Calculated properties

monoclinic NaOH(010) slab, 6.7 Å film
functional: r²SCAN
vertical distance between the film's topmost and bottommost nuclei: 5.875 Å
shortest interatomic distance: 0.961 Å

Na2HF (P4/mmm), (110) surface, 7.0 Å film
functional: PBEsol
vertical distance between the film's topmost and bottommost nuclei: 4.865 Å
shortest interatomic distance: 2.318 Å

CsHClF (Ima2), (010) surface, 6.9 Å film
functional: PBEsol
vertical distance between the film's topmost and bottommost nuclei: 5.164 Å
shortest interatomic distance: 1.010 Å

Cs3HF2 (Immm), (001) surface, 6.4 Å film
functional: r²SCAN
vertical distance between the film's topmost and bottommost nuclei: 4.282 Å
shortest interatomic distance: 2.936 Å

rock-salt RbH(110) slab, 12.6 Å film
functional: PBEsol
vertical distance between the film's topmost and bottommost nuclei: 10.30 Å
shortest interatomic distance: 2.822 Å

NaHS (P21/m), (010) surface, 9.0 Å film
functional: r²SCAN
vertical distance between the film's topmost and bottommost nuclei: 7.706 Å
shortest interatomic distance: 1.344 Å

K (Im-3m), (001) surface, 10.4 Å film
functional: PBEsol
vertical distance between the film's topmost and bottommost nuclei: 8.006 Å

rock-salt NiH(110) slab, 11.7 Å film
functional: r²SCAN
vertical distance between the film's topmost and bottommost nuclei: 10.28 Å
shortest interatomic distance: 1.705 Å

α-YbH2(001) slab, 9.8 Å film
functional: PBEsol
vertical distance between the film's topmost and bottommost nuclei: 8.588 Å
shortest interatomic distance: 2.159 Å

Li2HCl(11-20) slab (#166), 8.3 Å film
functional: PBEsol
vertical distance between the film's topmost and bottommost nuclei: 7.170 Å
shortest interatomic distance: 1.922 Å

Cr2BaAs2(101) slab (#139), 11.5 Å film
functional: PBEsol
remark: not the ground state; doubtful
vertical distance between the film's topmost and bottommost nuclei: 10.26 Å

beta-NaBH4(001) slab (#137), 14.5 Å film
functional: PBEsol
vertical distance between the film's topmost and bottommost nuclei: 13.30 Å
shortest interatomic distance: 1.231 Å